GLLB-SC gives wurtzite gallium monophosphide [P63mc, #186] an orientationally averaged effective hole mass (harmonic average) of 0.306 m_0. Measurements on GaP (F-43m) find a hole mass of 0.6 m_e (single value).
rigid-ion Morse (force field) gives Li2O [Fm-3m] (-3% biaxial strain in the (001) plane, other dimensions held) a strain energy Es of 14.18 meV per atom and an average in-plane stress (σxx + σyy)/2 (tensile > 0) of -9.931 GPa.